DFT results

When trigonal Zr2W2S5Se3 (space group P3m1, no. 156) is calculated with HSE06, the density of states within about 0.4 eV of the Fermi level is 0.210 states/eV per atom. When trigonal Re2W2S5Te3 (space group P3m1, no. 156) is calculated with r2SCAN+rVV10, the density of states within about 0.4 eV of the Fermi level is 0.347 states/eV per atom. When trigonal Sn5S6Te4 (space group P3m1, no. 156) (+1.6% biaxial strain in the (0001) plane) is calculated with r2SCAN+D3(BJ), the density of states within about 0.4 eV of the Fermi level is 0.204 states/eV per atom and the mean in-plane stress, positive in tension is 1.603 GPa. When TaMo2WTe8 (space group Imm2) is calculated with r2SCAN+rVV10, the density of states within about 0.4 eV of the Fermi level is 0.298 states/eV per atom. When triclinic Mg-Y-Zn-Cd compound MgY2Zn2Cd2 (space group P-1, no. 2) (P-1 order with 43% unlike pairs) is calculated with r2SCAN, the density of states within about 0.4 eV of the Fermi level is 0.562 states/eV per atom and the energy relative to the C2/m order is 18.35 meV/atom. When PdAgCuO4 (space group Imma) is calculated with PBEsol, the density of states within about 0.4 eV of the Fermi level is 0.475 states/eV per atom. When tetragonal Cr-Ni-Al compound CrNi2Al3 (space group P4/mmm, no. 123) (-1% biaxial strain in the (001) plane) is calculated with BEEF-vdW (remark: not the ground state), the density of states within about 0.4 eV of the Fermi level is 0.637 states/eV per atom and the largest spin moment on one atom is 2.051 μB. When orthorhombic molybdenum chloride MoCl4 (space group Cmmm, no. 65) is calculated with BEEF-vdW, the density of states within about 0.4 eV of the Fermi level is 0.555 states/eV per atom and the largest spin moment on one atom is 1.601 μB. When monoclinic neptunium silicide NpSi2 (space group C2/c, no. 15) (+4.5% biaxial strain in the (001) plane) is calculated with PBEsol+SOC, the density of states within about 0.4 eV of the Fermi level is 1.674 states/eV per atom, the largest spin moment on one atom is 3.095 μB and the largest orbital moment on one atom, in size is 2.834 μB. When monoclinic Ag-Cu-Au compound Ag2CuAu9 (space group C2/m, no. 12) is calculated with r2SCAN+SOC, the density of states within about 0.4 eV of the Fermi level is 0.269 states/eV per atom. When tetragonal Au-Ag-Sn compound AuAgSn4 (space group P4/mmm, no. 123) is calculated with PBEsol, the density of states within about 0.4 eV of the Fermi level is 0.468 states/eV per atom. We ran GAM on tetragonal iron nitride FeN (space group I4/mmm, no. 139) and found that its density of states within about 0.4 eV of the Fermi level is 0.874 states/eV per atom and its largest spin moment on one atom is 3.307 μB. We ran PBEsol on Mn2Pd4SiGe (space group Amm2) (spins alternating (100) planes) and found that its density of states within about 0.4 eV of the Fermi level is 0.461 states/eV per atom, its largest spin moment on one atom is 3.770 μB and its energy relative to the ferromagnetic start is 6.00 meV per Mn atom. We ran LDA on trigonal copper lead fluoride CuPbF6 (space group P-3, no. 147) and found that its density of states within about 0.4 eV of the Fermi level is 0.275 states/eV per atom, its spin polarisation near the Fermi level is -32.14 % and its largest spin moment on one atom is 0.602 μB. When HfZr4Se5Te5 (space group P3m1) is calculated with HSE06, the density of states within about 0.4 eV of the Fermi level is 0.159 states/eV per atom. We ran HSEsol on monoclinic lithium magnesium yttrium sulfide Li2MgY3S6 (space group C2/m, no. 12) (+1.5% shear strain between [001] and [010]) and found that its density of states within about 0.4 eV of the Fermi level is 0.205 states/eV per atom.